DFT results

wurtzite zinc monoxide in No. 186, vacancy–copper complex (V_Zn–Cu_Zn), charge 0, spin 3/2, about C1 symmetry, nucleus: Zn with 4 O at 1.94 to 2.00 Å, 5.63 Å from the atom with the most spin by r2SCAN on HSE06 geometries (remark: another electronic state than HSE06's; sensitive to the k-mesh) -> ⁶⁷Zn electric quadrupole coupling e²qQ/h 13.9 MHz, local spin population from Voronoi analysis 0.009 electrons
acid–base equilibrium [Fe(C5H7O2)(H2O)4]²⁺ ⇌ H⁺ + [Fe(C5H7O2)(OH)(H2O)3]⁺ in aqueous medium, ligand, in any protonation state: acetylacetonate by r2SCAN-D4/SMD//B3LYP-D4 with no outer waters and a literature proton hydration energy (remark: the same calculation in ωB97M-V/SMD missed its lab check; the method's mean absolute error on like measurements is 4.0 log units) -> −log₁₀ Ka (T = 25 °C) -0.8
Cl* on N/Ti-terminated TiN(100) by optB88-vdW//rev-vdW-DF2 (remark: the same calculation in rev-vdW-DF2 missed its lab check) -> binding energy to the surface (negative if bound) -4.01 eV, E_form using HCl gas and H2 gas as references -1.81 eV
AlCl3 adsorbed on Si(100)-(2×1), with one Cl on each dimer atom, coverage 0.85 per nm², intact by ωB97M-V//r2SCAN+rVV10 (remark: not checked against measurements; counts from the monomer, though the vapour can be largely dimers) -> ΔE_ads (negative means binding) -0.50 eV